First-principles data

La3Ga2Sn3 (No. 63) / DFT-r2SCAN / interband ε2 (0.5 eV) 36 / interband ε2 (0.75 eV) 34 / interband ε2 (1 eV) 27 / interband ε2 (1.25 eV) 30 / interband ε2 (1.5 eV) 26 / interband ε2 (2 eV) 23
Y3AsSe2 (No. 71) / DFT-r2SCAN / interband ε2 (0.5 eV) 7.4 / interband ε2 (0.75 eV) 12 / interband ε2 (1 eV) 3.6 / interband ε2 (1.25 eV) 1.8 / interband ε2 (1.5 eV) 1.3 / interband ε2 (2 eV) 1.2
LaAu2Sn2 (No. 129) / DFT-r2SCAN / interband ε2 (0.5 eV) 44 / interband ε2 (0.75 eV) 30 / interband ε2 (1 eV) 24 / interband ε2 (1.25 eV) 23 / interband ε2 (1.5 eV) 25 / interband ε2 (2 eV) 21
VMnRh2 (P4/mmm) / DFT-r2SCAN / interband ε2 (0.5 eV) 52 / interband ε2 (0.75 eV) 37 / interband ε2 (1 eV) 29 / interband ε2 (1.25 eV) 36 / interband ε2 (1.5 eV) 40 / interband ε2 (2 eV) 33
Ba3Zn2In (No. 123) / DFT-r2SCAN / interband ε2 (0.5 eV) 46 / interband ε2 (0.75 eV) 36 / interband ε2 (1 eV) 27 / interband ε2 (1.25 eV) 18 / interband ε2 (1.5 eV) 13 / interband ε2 (2 eV) 13
Sc5AsS5 (C2/m) / DFT-r2SCAN / interband ε2 (3 eV) 5.0 / interband ε2 (5 eV) 7.2
Cu5InGe (No. 123) / DFT-r2SCAN / interband ε2 (3 eV) 8.2 / interband ε2 (5 eV) 6.3
ZrRhSn (P-62m) / DFT-r2SCAN / interband ε2 (0.5 eV) 14 / interband ε2 (0.75 eV) 11 / interband ε2 (1 eV) 21 / interband ε2 (1.25 eV) 25 / interband ε2 (1.5 eV) 20 / interband ε2 (2 eV) 24
SnNb4Se8 (C2/m) / r2SCAN+rVV10 / interband ε2 (0.5 eV) 8.0 / interband ε2 (0.75 eV) 6.4 / interband ε2 (1 eV) 3.4 / interband ε2 (1.25 eV) 4.4 / interband ε2 (1.5 eV) 5.5 / interband ε2 (2 eV) 7.1
NiZn8 (No. 139) / DFT-r2SCAN / interband ε2 (0.5 eV) 49 / interband ε2 (0.75 eV) 49 / interband ε2 (1 eV) 43 / interband ε2 (1.25 eV) 44 / interband ε2 (1.5 eV) 37 / interband ε2 (2 eV) 19
BaTaRuAs2 (No. 119) / DFT-r2SCAN / interband ε2 (0.5 eV) 22 / interband ε2 (0.75 eV) 15 / interband ε2 (1 eV) 13 / interband ε2 (1.25 eV) 17 / interband ε2 (1.5 eV) 16 / interband ε2 (2 eV) 9.6
SrGa4Al3 (P4/mmm) / DFT-r2SCAN / interband ε2 (3 eV) 21 / interband ε2 (5 eV) 4.6